{"formula": "MnLa2MgO6", "sg": "R-3", "case": "(11-20) face, slab thickness = 5.5 Å", "xc": "HISS", "magnetic moment [μB/atom]": 0.3}
{"formula": "VCsSe2", "sg": "C2/c", "xc": "r²SCAN+D3(BJ)-ATM", "magnetic moment [μB/atom]": 0.5}